compound	system	functional	remark	reactant adsorption energy (negative if bound) [eV]	net reaction energy including product desorption, from separated reactants to separated products [eV]	E(adsorbed products) − E(separated reactants), before desorption [eV]	desorption energy of the gas-phase product [eV]
Si(001)-(2×1):Cl with rebonded SB steps	reaction GeH4(g) + Cl* → GeH3* + HCl(g) (exchange with a surface group; the two bonds swap partners) at a surface Si atom that is rebonded to a step, 4.73 nm² simulation cell	r2SCAN+rVV10	not checked against measurements	-0.24	0.48	0.43	0.05